First-principles data

## gaseous ScCl3(CO), name: carbonyltrichloroscandium
ωB97M-V without VV10//ωB97X-D3(BJ) results
dipole moment: 2.41 D

## TiO2 in the rutile structure, (111)-oriented film, pseudomorphic on MoO2, C2/c symmetry, axes of the ideal rutile cell with a ≤ b
r2SCAN+rVV10 results
remark: not checked against measurements; from finite fields, so perhaps 2-3% low
electronic dielectric constant along a: 5.64
high-frequency dielectric constant along b: 5.64
ε∞ along c: 7.19

## gallium mononitride (GaN) in No. 186, O substituting for N at an IDB*-type inversion domain boundary on (10-10), in the q = +1 charge state
r2SCAN results
remark: not checked against measurements
segregation energy at the site closest to the fault plane (negative = bound): -0.194 eV

## gas-phase ion-pair formation e⁻ + AlH3(OMe2) → AlH2(OMe2)⁺ + H⁻ + e⁻
ωB97M-V//ωB97X-D3(BJ) results
remark: not checked against measurements
0 K thermochemical threshold energy: 8.14 eV

## (3-aminopropyl)triethoxysilane adsorbed on 4H-SiC(0001), with one OH on each top Si atom, 0.56 intact molecules per nm²
rev-vdW-DF2//r2SCAN+rVV10 results
remark: not checked against measurements; an idealized termination
energy of adsorption, negative when adsorption is favorable: -1.09 eV

## oxygen interstitial defect in a-In-Ga-O, In/Ga = 1/5, site that forms a peroxide in charge state 0, with one O bonded to Ga at 1.88 Å and In at 2.13 Å and the other to Ga at 1.96 and 1.98 Å
DD-PBE0 results
remark: a learned potential made the glass; not checked against measurements, and a related check on crystals missed; a single hole may be bound too weakly; one site in one model
effective U parameter (correlation energy): -0.22 eV

## indium monophosphide (InP), oxygen-for-phosphorus substitution (OP), -1 charge state, 1 × 10²⁰ defects per cm³, at 300 K within the relaxation time approximation, excluding scattering by free carriers
PBEsol (partly with r2SCAN force constants) + T-matrix and Boltzmann transport results
remark: the same calculation in r2SCAN missed its lab check on dopants that give free carriers; the defect's scattering is probably a little low; from a small supercell, whose images affect the defect strongly
frequency up to which the spectral thermal conductivity integrates to 50% of κ_lat: 1.2 THz
phonon mean free path (MFP) at which cumulative κ reaches 50% of the total: 470 nm

## Cl impurity in a Σ7 [-111](321) symmetric tilt boundary of BCC Mo, interstitial occupancy, solute areal density of 5.38×10¹⁴ cm⁻²
r2SCAN results
remark: the solute changed the boundary's structure
minimum Cl-Mo distance: 2.49 Å
minimum Cl-Cl distance: 2.73 Å
QTAIM (Bader) atomic charge of the Cl solute: -0.78 e
Δδn (normal expansion, relative to clean GB): 0.72 Å

## HfSi in Pnma, randomly placed Si vacancies, 6.2 per 100 lattice sites, or 12% of the Si sites
PBEsol results
typical nearest-neighbor distance d(Si–Si): 2.42 Å
typical nearest-neighbor distance from Si to Hf: 2.66 Å
typical nearest-neighbor distance d(Hf–Hf): 3.27 Å

## aluminium nitride (AlN), phosphorus-for-aluminum substitution (PAl), 1E20 defects/cm3 of charge -2, P relaxes away from the ideal site, no phonon scattering by carriers, direction-averaged
PBEsol (partly with r2SCAN force constants) + T-matrix and Boltzmann transport results
remark: the same calculation in r2SCAN missed its lab check on dopants that give free carriers; the defect's scattering is probably a little low
κ_lat(200 K): 106 W m⁻¹ K⁻¹
κ_lat(400 K): 71.3 W m⁻¹ K⁻¹
κ_lat(600 K): 55.5 W m⁻¹ K⁻¹

## chlorine adatom layer on the CoAl(110) surface exposing both aluminum and cobalt, surface cell area 0.91 nm²
rev-vdW-DF2 results
remark: not checked against measurements; the surface itself rearranges; at best metastable in rev-vdW-DF2; lies above a mixture of thinner and denser layers in rev-vdW-DF2
average formation energy per adsorbed species at 12.1 per square nanometre, relative to Cl2 in the gas phase: -1.55 eV

## a-InGaZnO4 (low density, 5.24 g/cc), O atom (neighbours Ga at 1.86 Å (which has 4 O), In at 2.08 Å (4 O), In at 2.12 Å (5 O); 2.5 Å from the defect) at an O vacancy (charge +1; the missing O was bonded to 1 In and 2 Zn; nearest metals Zn at 2.0 Å, In at 2.2 Å, Zn at 2.9 Å, Ga at 3.1 Å and Ga at 3.3 Å)
LAK on r2SCAN geometries results
remark: a learned potential made the glass; it may ionize in a larger cell; this form is never the stable one in HSE06
s-projected atomic spin population (PAW sphere): 0.012 electrons
p-orbital spin population in the atom's PAW sphere: 0.034 electrons

## Si(111), with one H on each top Si atom, after replacing 2.6 H per nm² by F, 1.15 nm² cell
r2SCAN+rVV10 results
remark: from a provisional projection
average back-bond ICOHP to Si before surface modification (bonds that stay intact, surface Si that receives 1 added F): -5.55 eV
final-state average ICOHP of the unbroken back bonds to Si of surface Si atoms having 1 added F neighbors: -5.69 eV

## polar orthorhombic (Pca21) Hf0.5Zr0.5O2 with Ge on 6.25% of the cation sites, (111) film at +2% biaxial strain, one quasi-random Hf15Zr15Ge2O64 cell, uniform polarization reversal with oxygen crossing the cation planes, through Pbcm
r2SCAN+rVV10 results
remark: not checked against measurements
energy barrier to polarisation reversal, ΔEb: 195.1 meV per formula unit
end-point energy difference of the switching path (final minus initial) at fixed dopant arrangement: 6.9 meV per formula unit
½ΔP on switching, c-axis component: 83.0 μC cm⁻²
out-of-plane Ps: 47.4 μC cm⁻²

## α-cristobalite SiO2(101) with 4.9 Si-CH3 per nm², surface C atom (bonded to 3 H, and to Cl of the adsorbate; 1.5 Å above the adsorbate-free surface's top heavy atom) beside reacted Cl2 (split into CH3Cl (with CH3 from the slab, with no bond to the surface) and Cl (on Si)), coverage 0.61 per nm²
PBEsol ΔSCF on r2SCAN+rVV10 geometries results
remark: its lab check passed, but had no case like this; other products may be lower
C 1s core-level binding energy (CLBE, from the surface's pre-adsorption vacuum level, aligned to one measured peak): 291.11 eV

## InF3(01-12), top In atom (originally bonded to 6 F) carrying 3 hfac (the surface has 3 F fewer), 1.17 nm² cell
r2SCAN+rVV10 results
remark: a state may be metastable; crowded by its periodic images
Bader charge on In: 2.17 e
total Bader charge of the ligands: -2.11 e
outward atomic displacement of In: 1.48 Å
shortest In-surface bond distance, d_min: 2.05 Å
remaining back-bond count of the In atom to the surface: 3